Formula	Space group	Theory	Remark	Energy of mixing from SnGeSi2O8 and SnGeHf2O8 in the Imm2 structure [meV/atom]
Sn2Ge2HfSi3O16	Pmm2	SevenNet-l3i5 (machine-learned potential)	doubtful: the cell and its end members may not have kept one structure	35.31